Crystal & Symmetry & Theory & Formation energy per atom [eV per atom] \\
\hline
Pb$_{3}$O$_{2}$ & R$\bar{3}$m & r²SCAN+rVV10 & -0.74 \\
Ag$_{2}$HfTiO$_{5}$ & P1 & r²SCAN & -2.34 \\
AuGaTiS$_{4}$ & Imma & r²SCAN+rVV10 & -0.76 \\
L21 Ni$_{2}$VGa & - & r²SCAN & -0.30 \\
Zr$_{3}$O & Cccm & r²SCAN & -1.51 \\
K3Li2Ti2F11 & P4mm & r²SCAN+U & -3.38 \\
FePdF$_{4}$ & C2/m & r²SCAN+U & -1.91 \\
AgGa$_{2}$As & C2 & r²SCAN+rVV10 & -0.19 \\
K$_{3}$Cu$_{8}$Co$_{2}$S$_{8}$ & I4/mmm & r²SCAN & -0.57 \\
La$_{2}$WO$_{5}$(O$_{2}$) & C2/c & r²SCAN+rVV10 & -2.93 \\
ScHgIn & P6$_{3}$/mmc & r²SCAN & -0.38 \\
Ti5MoSn2 & P-4m2 & GGA-PBEsol & -0.30 \\